SnBa₃Si₂O₉ [C2/c]
functional: r²SCAN+rVV10
average volume per atom: 17.8 A^3/atom

Au₃Cs₈ [Pm-3m]
functional: DFT (r2SCAN)
average volume per atom: 62.2 A^3/atom

LiBi(CO3)2 [R-3]
functional: DFT (r2SCAN)
average volume per atom: 11.0 A^3/atom

Cs3Sn2Br9 [P3m1]
functional: r²SCAN+rVV10
average volume per atom: 35.9 A^3/atom